NdCoSb2 (P4/nmm); r²SCAN; Co-site Vzz: 2.09 ×10²¹ V/m²; EFG asymmetry (Co): 0.98; modulus of the cobalt nuclear quadrupole coupling e²Qq/h: 21.2 MHz; highest Co NQR frequency: 4.08 MHz
monoclinic Ca₂Y₃Pt₂ (C2/m); r²SCAN; Ca-site Vzz: 2.65 ×10²¹ V/m²; EFG asymmetry (Ca): 0.22; modulus of the calcium nuclear quadrupole coupling e²Qq/h: 2.61 MHz; highest Ca NQR frequency: 0.557 MHz
monoclinic Ag₂GaSe₂S (Cc); r²SCAN; Ga-site Vzz: -3.43 ×10²¹ V/m²; EFG asymmetry (Ga): 0.49; modulus of the gallium nuclear quadrupole coupling e²Qq/h: 14.2 MHz; highest Ga NQR frequency: 7.37 MHz; S-site Vzz: 4.89 ×10²¹ V/m²; EFG asymmetry (S): 0.77
orthorhombic Ta₃PtN (Cmcm); r²SCAN; N-site Vzz: -0.59 ×10²¹ V/m²; EFG asymmetry (N): 0.28; modulus of the nitrogen nuclear quadrupole coupling e²Qq/h: 0.293 MHz; highest N NQR frequency: 0.241 MHz
cubic NiSnS (P2₁3); r²SCAN; S-site Vzz: -0.53 ×10²¹ V/m²; EFG asymmetry (S): 0.00; modulus of the sulfur nuclear quadrupole coupling e²Qq/h: 0.892 MHz; highest S NQR frequency: 0.446 MHz
ScPSe2S2 (P-1); r²SCAN+rVV10; Sc-site Vzz: -1.91 ×10²¹ V/m²; EFG asymmetry (Sc): 0.64; modulus of the scandium nuclear quadrupole coupling e²Qq/h: 10.2 MHz; highest Sc NQR frequency: 2.09 MHz; P-site Vzz: -1.48 ×10²¹ V/m²; EFG asymmetry (P): 0.28
monoclinic CaMo(PO₄)₂ (C2/m); r²SCAN+U; Ca-site Vzz: -4.05 ×10²¹ V/m²; EFG asymmetry (Ca): 0.73; modulus of the calcium nuclear quadrupole coupling e²Qq/h: 3.99 MHz; highest Ca NQR frequency: 0.806 MHz; Mo-site Vzz: 15.5 ×10²¹ V/m²; EFG asymmetry (Mo): 0.54
SiSe2 (Cmc21); r²SCAN+rVV10; Si-site Vzz: -0.62 ×10²¹ V/m²; EFG asymmetry (Si): 0.21